Formula  Case  Method  Length of the new H-As bond in the product [Å]  Length of the new N-Ga bond in the product [Å]
GaAs(110) surface, no adsorbates or surface termination groups  reaction N2H4 → NHNH2* + H* (dissociative adsorption), in-plane supercell area 1.35 nm²  r2SCAN+rVV10  1.51  1.95